Simulation summary

| crystal | space group | system | method | result |
|---|---|---|---|---|
| Ga8Cu2Sr | I4/mmm | start: r²SCAN | G0W0 from r²SCAN | inelastic lifetime τ of 2 eV electrons in the G0W0 approximation 14.6 fs; electron IMFP at 2 eV (G0W0) 9.5 nm; hot-hole lifetime at 2 eV (G0W0) 10.3 fs; hot-hole inelastic mean free path λ_h at 2 eV from one-shot GW 6.9 nm; electron IMFP at 5 eV (G0W0) 2.4 nm |
| GaGe2 | I4_1/amd | - | G0W0 from r²SCAN | inelastic lifetime τ of 2 eV electrons in the G0W0 approximation 10.7 fs; electron IMFP at 2 eV (G0W0) 6.9 nm; electron IMFP at 5 eV (G0W0) 2.2 nm; hot-hole lifetime at 2 eV (G0W0) 3.1 fs; hot-hole inelastic mean free path λ_h at 2 eV from one-shot GW 1.8 nm |
| AuRa | Cmcm | start: r²SCAN | G0W0 from r²SCAN | inelastic lifetime τ of 2 eV electrons in the G0W0 approximation 3.3 fs; electron IMFP at 2 eV (G0W0) 1.5 nm; hot-hole lifetime at 2 eV (G0W0) 5.8 fs; hot-hole inelastic mean free path λ_h at 2 eV from one-shot GW 1.9 nm; electron IMFP at 5 eV (G0W0) 0.7 nm |
| HfScTe3 | R-3 | - | G0W0 from r²SCAN | inelastic lifetime τ of 2 eV electrons in the G0W0 approximation 2.2 fs; electron IMFP at 2 eV (G0W0) 0.3 nm; electron IMFP at 5 eV (G0W0) 0.8 nm; hot-hole lifetime at 2 eV (G0W0) 7.7 fs; hot-hole inelastic mean free path λ_h at 2 eV from one-shot GW 2.9 nm |
| TiSc2 | P6/mmm | - | G0W0 from r²SCAN | inelastic lifetime τ of 2 eV electrons in the G0W0 approximation 3.0 fs; electron IMFP at 2 eV (G0W0) 0.6 nm; electron IMFP at 5 eV (G0W0) 0.3 nm; hot-hole lifetime at 2 eV (G0W0) 1.4 fs; hot-hole inelastic mean free path λ_h at 2 eV from one-shot GW 0.5 nm |
| HgAu3 | P6_3/mmc | - | G0W0 from r²SCAN | inelastic lifetime τ of 2 eV electrons in the G0W0 approximation 16.2 fs; electron IMFP at 2 eV (G0W0) 19.2 nm; electron IMFP at 5 eV (G0W0) 4.4 nm; hot-hole lifetime at 2 eV (G0W0) 23.0 fs; hot-hole inelastic mean free path λ_h at 2 eV from one-shot GW 13.6 nm |
| In3Se4 | R-3m | - | G0W0 from r²SCAN | inelastic lifetime τ of 2 eV electrons in the G0W0 approximation 4.6 fs; electron IMFP at 2 eV (G0W0) 1.8 nm; electron IMFP at 5 eV (G0W0) 1.4 nm; hot-hole lifetime at 2 eV (G0W0) 15.2 fs; hot-hole inelastic mean free path λ_h at 2 eV from one-shot GW 5.4 nm |
| Ge5SbTe4 | I4/mmm | start: r²SCAN | G0W0 from r²SCAN | inelastic lifetime τ of 2 eV electrons in the G0W0 approximation 16.5 fs; electron IMFP at 2 eV (G0W0) 22.0 nm; hot-hole lifetime at 2 eV (G0W0) 11.4 fs; hot-hole inelastic mean free path λ_h at 2 eV from one-shot GW 11.2 nm; electron IMFP at 5 eV (G0W0) 3.1 nm |